Computed values

| crystal | space group | system | method | principal component of A(¹⁷O) with the smallest absolute value [MHz] | ¹⁷O principal hyperfine coupling constant (middle by magnitude) [MHz] | largest-magnitude principal value of the ¹⁷O hyperfine tensor [MHz] | core-polarization contribution to the ¹⁷O isotropic hyperfine coupling constant [MHz] |
|---|---|---|---|---|---|---|---|
| quartz (SiO2) | P3_221 | C–B defect pair (C_O–B_Si), charge 0, spin 1/2, about C1 symmetry, nucleus: O with 2 Si at 1.61 to 1.62 Å, 2.79 Å from the atom with the most spin | HSE | -2.95 | -2.99 | -10.9 | 1.78 |